| compound | space group | functional | mean interband ε2 from 800 to 2500 nm |
|---|---|---|---|
| Ag3Cu2Sr | P6/mmm | DFT-r2SCAN | 20 |
| Cu4BaSb2 | R-3m | DFT-r2SCAN | 10 |
| InTi2C | P63/mmc | DFT-r2SCAN | 24 |
| SrCo2Al9 | I41/amd | DFT-r2SCAN | 43 |
| BiPd2Y2 | P4/mbm | DFT-r2SCAN | 26 |
| NbTh2B6C3 | P6/mmm | DFT-r2SCAN | 32 |
| PtIr2RuLa6 | R3 | DFT-r2SCAN | 29 |
| Cu4Mg3Sc2 | P-3m1 | DFT-r2SCAN | 33 |
| Sc3SiC | Cmcm | DFT-r2SCAN | 13 |
| Rh5Zr3 | Cmmm | DFT-r2SCAN | 41 |
| SnLa4AsSe2 | P2/m | r2SCAN+rVV10 | 5.8 |
| PtNi | I41/amd | DFT-r2SCAN | 56 |
| Ti2Pt4Zn3 | C2/m | DFT-r2SCAN | 34 |
| SnAuNb4B2 | P-6m2 | DFT-r2SCAN | 44 |
| Pd5LuAs | P4/mmm | DFT-r2SCAN | 22 |
| Zn5Au6Pd | Cmmm | DFT-r2SCAN | 37 |
| LaAuSn2 | P21/m | DFT-r2SCAN | 36 |
| AlYLa2O | P4/mmm | DFT-r2SCAN | 27 |
| Co2La2Cl | P-6m2 | DFT-r2SCAN | 20 |
| Sc4SbTe2Se | P2/m | DFT-r2SCAN | 15 |
| In2Cu2Pd2TiZr | P-4m2 | DFT-r2SCAN | 30 |
| Al5Rh6Zr | Cmmm | DFT-r2SCAN | 26 |
| AuTi2N | Cmcm | DFT-r2SCAN | 40 |
| Tm2RuB6 | Pbam | DFT-r2SCAN | 11 |